At the DFT-r2SCAN level, AuNi$_5$Te$_8$ (space group F$\bar{4}$3m, no. 216) shows a states at Fermi level with spin-orbit coupling of 0.57 per eV per atom. At the DFT-r2SCAN level, Ga$_2$PPd$_8$ (space group P4/mmm, no. 123) shows an electrons per atom (filled shells, P 3p) of 3.5 and a band centre from the Fermi level (filled shells, P 3p) of -5.22 eV. At the DFT-r2SCAN level, Al$_2$AuNi$_3$Zr$_2$ (space group P3m1, no. 156) shows a states at the Fermi level of 0.28 per eV per atom. According to DFT-r2SCAN, GaGe$_3$Ni$_2$ (space group C222$_1$, no. 20) has a permittivity at 633 nm (ε1) of 1.9 and a permittivity at 633 nm (ε2) of 26. At the DFT-r2SCAN level, Bi$_2$O$_6$SrTi (space group R3, no. 146) (remark: elastically unstable) shows an elastic constant (C11) of 143 GPa, an elastic constant (C12) of 138 GPa, an elastic constant (C13) of 37.8 GPa, an elastic constant (C33) of 78.4 GPa, an elastic constant (C44) of 22.1 GPa and an elastic constant (C14) of -6.3 GPa. According to DFT-r2SCAN, B$_2$CoNb$_2$Ru$_5$ (space group P4/mbm, no. 127) has a net magnetic moment of 0.4 μB/atom. According to DFT-r2SCAN, ZrTa2B6 (space group P6/mmm) has a formation energy of -0.8 eV/atom. At the DFT-r2SCAN level, Ba4Ag2O (space group I4/mmm) shows a volume of 35 Å³/atom. According to r2SCAN+rVV10, Rb3SbS4 (space group Pnma) has a bulk modulus of 18 GPa. At the DFT-r2SCAN level, Au$_3$Ba$_2$In$_4$Sn (space group P$\bar{4}$m2, no. 115) shows a states at Fermi level with spin-orbit coupling of 0.48 per eV per atom. At the r2SCAN+rVV10 level, Ge3AsTe4 (space group Imm2) shows a colour CIELAB (L*) of 91, a colour CIELAB (a*) of 0.00, a colour CIELAB (b*) of 0.00 and a colour CIELAB (C*) of 0.00. According to r2SCAN+rVV10, BaCe$_2$CuSe$_5$ (space group I4/mcm, no. 140) has a calculated band gap of 0.1 eV. At the DFT-r2SCAN level, 99Ru Mössbauer spectroscopy of Ga$_3$GeRu$_4$ (space group Pmmm, no. 47) shows a mean isomer shift against Ru metal of -0.60 mm/s. At the DFT-r2SCAN level, Cr$_2$K$_2$S$_6$V (space group C2/m, no. 12) shows a nearest neighbours (V–S) of 2.40 Å, a nearest neighbours (Cr–S) of 2.42 Å and a nearest neighbours (K–S) of 3.13 Å. According to GW (G0W0 from r2SCAN), InSe$_3$Si (space group P$\bar{3}$1m, no. 162) has a calculated least direct gap of 2.30 eV, a quasiparticle weight at valence top of 0.77, a quasiparticle weight at conduction bottom of 0.80, a calculated band gap with spin-orbit coupling of 1.86 eV and a calculated least direct gap with spin-orbit coupling of 2.19 eV. At the DFT-r2SCAN level, Al$_3$InP$_4$ (space group P$\bar{4}$3m, no. 215) shows a distance to the next valence band of 0.00 eV. At the r2SCAN+U shifted to the HSE06 gap level, BrMnO$_4$Tc (space group C2/m, no. 12) shows a calculated onset above band gap of 0.05 eV, an onset of direct absorption at 10 per μm of 2.35 eV, a direct absorption at 589 nm of 0.00 per μm and an efficiency of an ideal solar cell 0.5 μm thick by direct absorption of 18.4 %. At the DFT-r2SCAN level, V2Cr13 (space group P-1) shows a states at the Fermi level per eV per atom of its element (V 3d) of 1.28 and a states at the Fermi level per eV per atom of its element (Cr 3d) of 0.26. According to DFT-r2SCAN, Hf4ZnGaN2 (space group P-6m2) (remark: metallic, and in good metals electrons carry most of the heat) has an electronic thermal conductivity by Wiedemann Franz at 300 K (PBEsol) of 18 W/(m K), a bulk over shear modulus of 1.55, a longitudinal sound speed of 5.07 km/s, a transverse sound speed of 2.98 km/s, a mean sound speed of 3.31 km/s, a Debye temperature of 395 K and a minimum lattice thermal conductivity of 0.99 W/(m K). At the DFT-r2SCAN level, N$_2$SbU$_2$ (space group I4/mmm, no. 139) shows a plasma frequency of 1.39 eV, a rms Fermi velocity of 1.78 ×10⁵ m/s, a resistivity times mean free path of 49.2 ×10⁻¹⁶ Ω m², a lowest plasma frequency of 1.13 eV, a highest plasma frequency of 1.50 eV and a resistivity times mean free path along best axis of 43.4 ×10⁻¹⁶ Ω m². At the DFT-r2SCAN level, AgCoLa$_4$ (space group P2$_1$/m, no. 11) shows a nearest neighbours (La–Co) of 2.67 Å and a nearest neighbours (La–Ag) of 3.08 Å. At the DFT-r2SCAN level, Ge$_2$La$_3$Pt (space group Pnma, no. 62) shows a states at the Fermi level of 0.35 per eV per atom. At the r2SCAN+rVV10 level, C$_7$H$_4$Ag$_3$O$_5$P (space group P2$_1$/c, no. 14) shows a mean electron effective mass of 1.20 m_e. According to DFT-r2SCAN, Sr2Ir3InSn4 (space group P-4m2) has a volume of 23 Å³/atom.